Q: What does DFT-LDA give for a two-dimensional crystal of BN (+1.2% uniaxial strain along a shortest lattice vector)?
A: The conduction band minimum below the vacuum level is 1.52 eV.

Q: What does SCAN give for a two-dimensional crystal of NbOBrI (+1.5% biaxial strain in its plane)?
A: The conduction band minimum below the vacuum level is 4.27 eV.

Task: estimate the HSE06@PBE result for a two-dimensional crystal of Ga3TeS2.
Answer: conduction band minimum below the vacuum level 3.70 eV

Q: What does HSE give for a two-dimensional crystal of SnGeSe2 (remark: doubtful)?
A: The conduction band minimum below the vacuum level is 3.54 eV.